| Compound | Case | Functional | Remark | Result |
|---|---|---|---|---|
| pristine (110) surface of rutile TiO₂ | ordered monolayer of the sulfonic acid C8H18O3S (R-SO3H → RSO3* + H*, R = octyl, H* on a surface anion), areal density 5.23 nm⁻², 2-molecule supercell | rev-vdW-DF2 | this kind of calculation missed its lab check; sensitive to the slab's thickness; such changes were mostly too negative; not every molecule is bonded to the surface; protons moved, so the layer isn't quite the equation's product | change in work function on coating (the step in the vacuum level, with no band bending) -0.95 eV |
| reaction H2* + O* → OH* + H* on Si-terminated Mo3Si(110) precovered with 14.8 Si per nm² | 1.35 nm² of surface per periodic cell | RPBE//rev-vdW-DF2 | the surface itself rearranges; the layer has a lower arrangement that the search missed; the barrier may be too high, as the path starts above the reactants' lowest state; a lower path, on which other bonds change too, may exist | activation barrier from the separately adsorbed reactants 2.08 eV; reverse activation barrier from the separately adsorbed products 1.84 eV |